Computed values

- perovskite compound SrSnO$_3$, (110) film at +2% biaxial strain, space group Pnma, pseudocubic axes a ≤ b, single domain at 0 K and fixed strain: LDA (remark: not checked against measurements) permittivity between fields of ±1 MV/cm (normal to the film) 15.5, polarization induced by 1 MV/cm (normal to the film) 1.29 μC/cm², energy density stored at 1 MV/cm (normal to the film) 0.64 J/cm³
- Be-doped rock-salt MgO (4 Be replacing Mg in 16 formula units), one quasi-random cell, (001) film at -1% biaxial strain, space group P1, pseudocubic axes a ≤ b, single domain at 0 K and fixed strain: PBEsol (remark: not checked against measurements; r2SCAN+rVV10 misses the rise in permittivity seen in real (Be,Mg)O films) permittivity between fields of ±1 MV/cm (normal to the film) 11.5, polarization induced by 1 MV/cm (normal to the film, in the stiffer sense) 0.93 μC/cm², energy density stored at 1 MV/cm (normal to the film, in the stiffer sense) 0.46 J/cm³
- Sc/W co-substituted anatase TiO$_2$ with 2 Sc and 1 W on the Ti sublattice per 8 f.u., lowest arrangement found, stress-free, space group Cm, the ideal anatase cell's axes a ≤ b, single domain at 0 K and fixed strain: LDA (remark: the same calculation in r2SCAN+rVV10 missed its lab check; functionals disagree on whether it's polar; the cell is polar, so this may be a frozen ferroelectric's response) permittivity between fields of ±1 MV/cm (along a) 64.4, polarization induced by 1 MV/cm (along a) 5.61 μC/cm², energy density stored at 1 MV/cm (along a) 2.51 J/cm³
- rutile TiO2, (100) film strained 25% of the way to the lattice of RhO2, space group Pnnm, the ideal rutile cell's axes, single domain at 0 K and fixed strain: r2SCAN+rVV10 with PBEsol's Born charges and ε∞ (remark: this method missed its lab check; functionals disagree on whether it's polar; undoped rutile TiO2 comes out much too soft) permittivity between fields of ±1 MV/cm (normal to the film) 247, polarization induced by 1 MV/cm (normal to the film) 21.81 μC/cm², energy density stored at 1 MV/cm (normal to the film) 9.01 J/cm³
- perovskite KTaO3, (001) film at -3% biaxial strain, space group P4mm, pseudocubic axes a ≤ b, single domain at 0 K and fixed strain: r2SCAN+rVV10 with PBEsol's Born charges and ε∞ (remark: this method missed its lab check; functionals give different space groups; the soft mode is very sensitive to the pseudopotentials) permittivity between fields of ±1 MV/cm (normal to the film) 16.4, polarization induced by 1 MV/cm (normal to the film, in the stiffer sense) 1.33 μC/cm², energy density stored at 1 MV/cm (normal to the film, in the stiffer sense) 0.65 J/cm³
- rutile-phase TiO$_2$ with 3 substitutional Si on the Ti sublattice per 8-formula-unit supercell, one quasi-random cell, stress-free, space group P-1, the ideal rutile cell's axes a ≤ b, single domain at 0 K and fixed strain: r2SCAN+rVV10 with PBEsol's Born charges and ε∞ (remark: this method missed its lab check; functionals give different space groups; undoped rutile TiO2 comes out much too soft) permittivity between fields of ±1 MV/cm (along b) 51.0, polarization induced by 1 MV/cm (along b) 4.43 μC/cm², energy density stored at 1 MV/cm (along b) 2.20 J/cm³
- RP-phase Ca$_3$Zr$_2$O$_7$, (001) film at 0% biaxial strain, space group Cmc21, the ideal Ruddlesden-Popper cell's axes a ≤ b, single domain at 0 K and fixed strain: LDA (remark: not checked against measurements) permittivity between fields of ±1 MV/cm (normal to the film) 23.5, polarization induced by 1 MV/cm (normal to the film) 1.99 μC/cm², energy density stored at 1 MV/cm (normal to the film) 1.00 J/cm³
- TiO$_2$ (rutile), (110) film at +0.5% biaxial strain, space group Imma, the ideal rutile cell's axes a ≤ b, single domain at 0 K and fixed strain: r2SCAN+rVV10 with PBEsol's Born charges and ε∞ (remark: this method missed its lab check; its symmetry isn't settled; undoped rutile TiO2 comes out much too soft) permittivity between fields of ±1 MV/cm (normal to the film) 171, polarization induced by 1 MV/cm (normal to the film) 15.06 μC/cm², energy density stored at 1 MV/cm (normal to the film) 6.69 J/cm³
- perovskite BaTiO$_3$:Zr (1 Zr_Ti per 8 f.u.), stress-free, space group R3m, pseudocubic axes a ≤ b ≤ c, single domain at 0 K and fixed strain: PBEsol (remark: the same calculation in r2SCAN+rVV10 missed its lab check; the cell is polar, so this may be a frozen ferroelectric's response) permittivity between fields of ±1 MV/cm (along c) 46.8, polarization induced by 1 MV/cm (along c, in the stiffer sense) 3.59 μC/cm², energy density stored at 1 MV/cm (along c, in the stiffer sense) 1.75 J/cm³, polarization induced by 1 MV/cm (along c, in the softer sense) 4.52 μC/cm², energy density stored at 1 MV/cm (along c, in the softer sense) 2.38 J/cm³
- perovskite compound SrTiO$_3$, (111) film at 0% biaxial strain, space group R3c, pseudocubic axes a ≤ b ≤ c, single domain at 0 K and fixed strain: r2SCAN+rVV10 with PBEsol's Born charges and ε∞ (remark: this method missed its lab check; functionals disagree on whether it's polar; seems to include a switch that may be irreversible; the cell is polar, so this may be a frozen ferroelectric's response; its symmetry isn't settled; omits the quantum motion that keeps real SrTiO3 non-polar) permittivity between fields of ±1 MV/cm (normal to the film) 302, polarization induced by 1 MV/cm (normal to the film, in the stiffer sense) 12.69 μC/cm², energy density stored at 1 MV/cm (normal to the film, in the stiffer sense) 5.09 J/cm³
- RP-phase Sr$_5$Ti$_4$O$_{13}$, (001) film clamped to the lattice of SrMoO3, space group Cmc21, the ideal Ruddlesden-Popper cell's axes a ≤ b, single domain at 0 K and fixed strain: PBEsol (remark: the same calculation in r2SCAN+rVV10 missed its lab check; the cell is polar, so this may be a frozen ferroelectric's response) permittivity between fields of ±1 MV/cm (normal to the film) 38.3, polarization induced by 1 MV/cm (normal to the film) 3.30 μC/cm², energy density stored at 1 MV/cm (normal to the film) 1.65 J/cm³
- perovskite compound SrTiO$_3$, (001) film clamped to the lattice of CaRuO3, space group I4cm, pseudocubic axes a ≤ b, single domain at 0 K and fixed strain: r2SCAN+rVV10 with PBEsol's Born charges and ε∞ (remark: this method missed its lab check; the cell is polar, so this may be a frozen ferroelectric's response; omits the quantum motion that keeps real SrTiO3 non-polar) permittivity between fields of ±1 MV/cm (normal to the film) 60.3, polarization induced by 1 MV/cm (normal to the film, in the stiffer sense) 4.21 μC/cm², energy density stored at 1 MV/cm (normal to the film, in the stiffer sense) 2.04 J/cm³
- Al/Nb-substituted SrTiO$_3$ in the perovskite structure (1 Ti-site Al and 1 Ti-site Nb per 4 f.u.), lowest arrangement found, stress-free, space group P4/m, pseudocubic axes a ≤ b ≤ c, single domain at 0 K and fixed strain: PBEsol (remark: the same calculation in r2SCAN+rVV10 missed its lab check; omits the quantum motion that keeps real SrTiO3 non-polar) permittivity between fields of ±1 MV/cm (along c) 107, polarization induced by 1 MV/cm (along c) 9.41 μC/cm², energy density stored at 1 MV/cm (along c) 3.54 J/cm³